## Hf2Si2O5N2 (amorphous), reaction Si-N + H2O → Si-OH + H-N of one molecule with one Si-N bond, at one 1.69 Å bond picked as typical, with the attacked Si bonded to 3 O and 1 N, and the leaving N to 2 Si and 1 Hf at angles of 121° and 139° to the bond
r²SCAN on r²SCAN+rVV10 geometries results
remark: the same calculation in r2SCAN+rVV10 missed its lab check on reaction energies; a learned potential made the glass; other bonds change too; the search is unsure in glasses with a metal; the attacked bond doesn't fully break
reaction energy (from the free gas and the empty glass, negative if favourable): 0.55 eV

## NH3 on the Si0.5Ge0.5(100) surface bearing OH on Si and H on Ge of every dimer in the alternate-side configuration, not dissociated, surface concentration 0.82E14 cm-2
RPA@PBEsol//r²SCAN+rVV10 results
remark: not checked against measurements; one random arrangement of the alloy
adsorption energy (negative if bound): -0.58 eV

## hexagonal Pd2Si in #189, (10-11) surface orientation, in-plane transport direction orthogonal to [-12-10], no grain boundaries, purely diffuse surface scattering
r²SCAN + a Boltzmann size-effect model results
remark: not checked against measurements; its bulk resistivity comes from a calculation that missed its lab check; the phonons aren't converged
square-wire resistivity at 295 K (5 nm wide): 61.0 μΩ cm
square-wire resistivity at 295 K (10 nm wide): 41.4 μΩ cm
square-wire resistivity at 295 K (20 nm wide): 31.7 μΩ cm

## the aqueous oxidation of the Ge-Si bond of Ge(OSiH3)2(SiH3)-SiH3 (a cluster model of SiGe under its native oxide) by H2O2, 3 further explicit waters, etchant at 1 mol/L, multistep oxidation
B3LYP-D4/C-PCM results
remark: this method missed its lab check; ωB97M-V's barriers for Ge and SiGe are far above those from measured etch rates
Gibbs energy rise at 25 °C (between the two points that set ωB97M-V's barrier): 91.6 kJ/mol

## interstitial Al in amorphous TiSi, largest interstitial voids as initial sites, relaxed, arithmetic mean over sites
DFT-r2SCAN results
remark: a learned potential made the glass
Bader charge of Al (at the easiest hop's saddle): 0.94 e
Bader volume of Al (at the easiest hop's saddle): 11.0 Å³
magnetic moment of Al (at the easiest hop's saddle): 0.0 μB
distance from Al to its nearest atom (at the easiest hop's saddle): 2.40 Å

## OH-terminated α-cristobalite SiO2(101), 4.9 single SiOH/nm², reaction O-AlMe(OiPr)* + O → O-AlMe(OCMe2)* + OH (hydrogen abstraction by a radical; following O-H* + AlMe2(OiPr) → O-AlMe(OiPr)* + CH4; the grafted Al is bonded to one O and one OH of the surface), 1.63 nm² surface cell
rev-vdW-DF2//r²SCAN+rVV10 results
remark: not checked against measurements
reaction energy (from the separated reactants to the separated products): -0.53 eV

## clean Ag(111), ordered monolayer of the thiol C10H5F17S (R-SH → RS* + ½ H2, R = 1H,1H,2H,2H-perfluorodecyl), 2.78 molecules/nm², 1 per cell
optB88-vdW on rev-vdW-DF2 geometries results
remark: this kind of calculation missed its lab check; without the metal adatoms that real thiolates bind; such changes were mostly too negative; noisy by about 0.05 eV
change in work function on coating: 0.42 eV

## ZrN in Fm-3m, free-standing 0.43 nm diameter [110] nanowire, 4 atoms per repeat, as Zr2N2
PBEsol on rescaled r²SCAN geometries results
density of states at the Fermi level (broadened, with the Fermi level inside its gap): 0.0462 states/(eV atom)

## Al(CH3CH(CH2)CH3)3Br/Al3Ta(110) (Al-terminated)
rev-vdW-DF2 results
net Bader charge on the adsorbate: -0.93 e
work function change on adsorption (one adsorbate per 1.86 nm²): 0.33 eV
highest harmonic wavenumber of the adsorbate: 3004 cm-1

## a-InGaZnO (In:Ga:Zn = 1:3:6), O atom (bonded to 1 Ga and 3 Zn at 1.87 to 2.03 Å), defect-free, melt-quenched sample 2
r²SCAN with semicore states results
remark: such values missed their lab check; a learned potential made the glass; the sign means little, as η is near 1
quadrupole coupling C_Q of ¹⁷O: -1.42 MHz

## amorphous In-Ga-Zn oxide (In:Ga:Zn = 1:2:1), In atom (bonded to 6 O; 3.93 Å from the defect) at interstitial H (charge -1; as a hydroxyl; nearest metals Zn at 2.4 Å, Ga at 2.5 Å, Zn at 2.6 Å, Ga at 2.7 Å and Zn at 2.7 Å)
DFT-r2SCAN results
remark: not checked against measurements; a learned potential made the glass; it may ionize in a larger cell; metals trap two of the electrons, and in HSE06 such forms are almost never as stable as charge +1; without the cell's charged background, about 0.2 eV higher per unit of positive charge; with the core hole its sign may differ
initial-state In 1s binding-energy shift (relative to its element's mean in the defect-free film): 0.22 eV
initial-state In 1s binding-energy shift (relative to the same atom without the defect): -0.01 eV

## dissociation of cyclo[C(CO)CHCHCHCH]* into cyclo[CCHCHCHCH]* and CO* on Rh(211)
r²SCAN+rVV10//rev-vdW-DF2 results
remark: not checked against measurements; the slab's lower magnetic state isn't used
reaction energy (each species adsorbed separately): -0.81 eV